DFT results

HSE06 ΔSCF on r2SCAN geometries predicts that an In atom (neighbours O at 1.99, 2.05, 2.09 and 2.11 Å; nearest metal In at 3.21 Å; 3.85 Å from the defect) at interstitial H (charge +1; as a hydroxyl; nearest metals Ga at 2.4 Å, In at 2.7 Å, Ga at 3.3 Å, Zn at 3.5 Å and Ga at 3.7 Å) in low-density amorphous InGaZnO4 (4.75 g/cm³) (remark: not checked against measurements; a learned potential made the glass; without the cell's charged background, about 0.2 eV higher per unit of positive charge) has an indium 3d core-level binding energy minus its mean value in the film without defects of 0.22 eV.